HSE06 hybrid DFT predicts that a neutral Li-on-Ge antisite in Li2CoGeS4 (Pc) (32-atom cell) has a calculated energy separation between the highest filled and lowest empty states of 0.691 eV, a net magnetic moment of the simulation cell (spin only) of 15 Bohr magnetons and a highest spin moment of any atom of 2.745 Bohr magnetons.
r²SCAN+rVV10 predicts that a neutral Br vacancy (site 1 of 3) in PbGe2Br6 (R-3m) (36-atom cell) has a calculated energy separation between the highest filled and lowest empty states of 0.246 eV.
r²SCAN+D3(BJ) predicts that Sn substituting for P in Be2PN3 (Cmc21) (1 in 6) has a calculated energy separation between the highest filled and lowest empty states of 0.000 eV.
DFT (PBEsol) gives Tl_{In} (site 2 of 2) in tetragonal In₃Ga₂AlSb₆ (P4̄m2) (substitution level 1/6) a calculated energy separation between the highest filled and lowest empty states of 0.000 eV.
r2SCAN meta-GGA gives Sn_{P} in tavorite LiPVO₄F (substitution level 1/4) (remark: doubtful) a calculated energy separation between the highest filled and lowest empty states of 0.427 eV.
HSE06 hybrid DFT gives neutral V_{As} (8-fold site) in tetragonal CsZn₄As₃ (P4/mmm) (32 atoms/cell) a calculated energy separation between the highest filled and lowest empty states of 0.000 eV.
HSE06 hybrid DFT predicts that neutral V_{Si} (site 2 of 5) in monoclinic Sn₂Si₅ (C2/m) (42 atoms/cell) has a calculated energy separation between the highest filled and lowest empty states of 0.000 eV.
HSE06 hybrid DFT gives I_{Te} (site 3 of 3) in orthorhombic Ag₃VTe₄ (Pmn2₁) (substitution level 1/16) a calculated energy separation between the highest filled and lowest empty states of 0.075 eV, a net magnetic moment of the simulation cell (spin only) of 1 Bohr magnetons and a highest spin moment of any atom of 1.937 Bohr magnetons.
HSE06 hybrid DFT gives a neutral N vacancy in RaThN2 (P63/mmc) (32-atom cell) a calculated energy separation between the highest filled and lowest empty states of 0.000 eV.
r²SCAN+rVV10 predicts that Pt_{Mn} in trigonal Ba₃Mn₂WO₉ (P3̄m1) (substitution level 1/4) has a calculated energy separation between the highest filled and lowest empty states of 0.159 eV.
r²SCAN+rVV10 predicts that Cd_{Ru} in cubic Ru₃Sn₇ (Im3̄m) (substitution level 1/12) has a calculated energy separation between the highest filled and lowest empty states of 0.000 eV.
AM05 predicts that neutral V_{N} in monoclinic PbC₂N₂S₂ (C2/c) (28 atoms/cell) has a calculated energy separation between the highest filled and lowest empty states of 0.298 eV.
HSE06 hybrid DFT gives Zn_{Al} (next to 2 P and 2 Sb) in triclinic Ga₆Al₂P₇Sb (P1) (substitution level 1/4) a calculated energy separation between the highest filled and lowest empty states of 0.000 eV.
DFT-LDA gives Ge_{As} in tetragonal Ga₄PAs₂Sb (P4̄2m) (substitution level 1/8) a calculated energy separation between the highest filled and lowest empty states of 0.000 eV.
DFT (PBEsol) gives monoclinic CsCaMnCl₆ (C2) a calculated energy separation between the highest filled and lowest empty states of 0.570 eV.
N12 gives trigonal In₆P₄AsSb (P3m1) a calculated energy separation between the highest filled and lowest empty states of 0.000 eV.
TM gives trigonal RbGaBiH (P3m1) a calculated energy separation between the highest filled and lowest empty states of 0.000 eV.
r²SCAN0 predicts that Ti_{V} in cubic VInF₃ (Pm3̄m) (substitution level 1/6) has a calculated energy separation between the highest filled and lowest empty states of 1.991 eV, a net magnetic moment of the simulation cell (spin only) of 1 Bohr magnetons and a highest spin moment of any atom of 2.460 Bohr magnetons.
r²SCAN+D3(BJ)-ATM gives Ti_{Cu} in ilmenite-type CuVO₃ (R3̄) (substitution level 1/8) a calculated energy separation between the highest filled and lowest empty states of 0.123 eV.
PBEsol+U predicts that Si substituting for S in Cu2HgSnS4 (I-42m) (25% Si) has a calculated energy separation between the highest filled and lowest empty states of 0.000 eV.
HSE06+D3(BJ) predicts that a neutral Ta interstitial in TaTe3 (P21/m) (32-atom cell) has a calculated energy separation between the highest filled and lowest empty states of 0.000 eV.
DFT-LDA gives P_{Si} (site 3 of 6) in monoclinic Sn₃GeSi₆ (Cm) (substitution level 1/18) a calculated energy separation between the highest filled and lowest empty states of 0.000 eV.
rMS-RPBEl predicts that neutral V_{As} (site 2 of 2) in monoclinic Al₅As₃Se₃ (Pm) (33 atoms/cell) has a calculated energy separation between the highest filled and lowest empty states of 0.452 eV.
DFT (PBEsol) predicts that Mo substituting for Ti in TiPdSi (Pnma) (12.5% Mo) has a calculated energy separation between the highest filled and lowest empty states of 0.000 eV.
DFT (PBEsol) predicts that neutral Znᵢ in hexagonal MgCdZnO₃ (P6₃mc) (48 atoms/cell) has a calculated energy separation between the highest filled and lowest empty states of 0.000 eV.
DD-RSH-CAM predicts that a neutral In interstitial in TlHgInCl6 (P312) (27-atom cell) has a calculated energy separation between the highest filled and lowest empty states of 1.879 eV, a net magnetic moment of the simulation cell (spin only) of 1 Bohr magnetons and a highest spin moment of any atom of 0.405 Bohr magnetons.
HSE06 hybrid DFT gives a neutral Sb-on-Al antisite in Ga3AlP3Sb (Amm2) (32-atom cell) a calculated energy separation between the highest filled and lowest empty states of 0.000 eV.
r2SCAN meta-GGA gives neutral V_{As} (site 3 of 3) in monoclinic In₅Ga₂P₄As₃ (Cm) (42 atoms/cell) (remark: doubtful: the moment doesn't fit the electron count, so bands are partly filled on this k-mesh) a calculated energy separation between the highest filled and lowest empty states of 0.000 eV.
r²SCAN0 gives Pb_{Sn} in stannite copper cadmium tin sulfide (substitution level 1/4) a calculated energy separation between the highest filled and lowest empty states of 1.268 eV.
DFT (PBEsol) gives neutral Hᵢ in tetragonal AgHg₂InSe₄ (I4̄2m) (32 atoms/cell) a calculated energy separation between the highest filled and lowest empty states of 0.000 eV.
N12 predicts that In_{Mn} in tetragonal MnFe₂Al (I4/mmm) (substitution level 1/8) (remark: doubtful: the moment doesn't fit the electron count, so bands are partly filled on this k-mesh) has a calculated energy separation between the highest filled and lowest empty states of 0.000 eV.
PBEsol+SOC gives hexagonal Mn₃Al₉Si (P6₃/mmc) (remark: doubtful: the moment doesn't fit the electron count, so bands are partly filled on this k-mesh) a calculated energy separation between the highest filled and lowest empty states of 0.000 eV.